Q: What does LDA on r2SCAN+rVV10 geometries give for an isolated slab with 6 metal-atom layers built from bulk ferroelectric Pca21 Hf<sub>0.5</sub>Zr<sub>0.5</sub>O<sub>2</sub> in the (001) orientation (P along c, Hf/Zr alternating planes, 1×2, +P face capped with 2 OH⁻ and −P face with 2 H⁺, 2×Sm_Hf and 1×V_O per 53 Å² cell, dopants in the centre layers) (remark: not checked against measurements; the doped film is only metastable; includes a rearrangement of a face)?
A: The solution energy (taking up bixbyite Sm2O3 and giving off monoclinic HfO2) is -0.153 eV per Sm.